First-principles data

reaction Mo((CH3)3CN)2(N(CH3)2)2* → Mo((CH3)3CN)2(CH3NCH2)(N(CH3)2)* + H* on Si-terminated tetragonal MoSi2(112) precovered with 4.8 Cl per nm², supercell area of 1.65 nm²; harmonic transition-state theory on RPBE//rev-vdW-DF2 (remark: the surface itself rearranges; the layer rearranges into a higher form than its reference, and a lower one may exist; may be too fast, as any rise to the separated fragments isn't counted; the reactant is unbound in this method, so this means little); log10 k_fwd (s⁻¹) at 200 °C -20.2; log10 k_fwd (s⁻¹) at 300 °C -14.8; log10 k_fwd (s⁻¹) at 400 °C -11.0
hydroxylated α-Al₂O₃(0001) slab carrying 15.3 bridging OH groups per square nanometer of surface, C atom (in C7H11NZr; bonded to H, 2 C and Zr; one of 5 alike) of the adsorbed product of the step O-H* + O-Zr(C5H5)(NMe2)2* → (O)2Zr(C5H5)(NMe2)* + HNMe2 (earlier: ZrCp(NMe2)3 binds at O-H and loses NMe2 as HNMe2), surface concentration Γ = 0.73 nm⁻²; r2SCAN ΔSCF on r2SCAN+rVV10 geometries (remark: its lab check passed, but had no case like this; the product may have lower forms); C 1s core-level binding energy (CLBE, from the surface's pre-adsorption vacuum level, aligned to one measured peak) 288.46 eV
clean rutile SnO₂(110), C atom (in C5HF6O2; bonded to H and 2 C) of reacted hexafluoroacetylacetone (enol) (split into C5HF6O2 (on Sn) and H (on O)), surface concentration Γ = 0.78 nm⁻²; r2SCAN+rVV10 (remark: other products may be lower); carbon–hydrogen bond length 1.08 Å; min. C-C bond distance 1.38 Å; largest bonded C–C distance 1.39 Å; height above the topmost non-hydrogen atom of the adsorbate-free surface 2.0 Å
ditantalum nitride [P3̄m1, #164], suspended (0001)-oriented film, 0.98 nm in thickness,, 6-atomic-layer slab, both surfaces Ta-terminated, unrelaxed spacing of 1.26 Å to the subsurface N layer, T = 300 K, transport along [112̄0]; RPBE on rescaled r2SCAN geometries (remark: not checked against measurements); ballistic conductance normalised to width 7.64 G₀/nm; area-specific ballistic conductance G_bal/A 0.599 ×10¹⁵ S/m²; (G_bal/A)/(G_bal/A)_bulk 0.882; relative conductivity σ/σ_bulk (constant-τ approximation, same τ for both) 0.707